Computed values

Calculations on Mo2N5Ti2Zr [C2/m] with r2SCAN meta-GGA yield an average distance between Mo and its 6 nearest neighbours of 2.194 Å.
Calculations on ordered ZrMo0.5W0.5O5 [Cm] with DFT (PBEsol) yield an average distance between Mo and its 6 nearest neighbours of 1.917 Å and an average distance between W and its 6 nearest neighbours of 1.921 Å.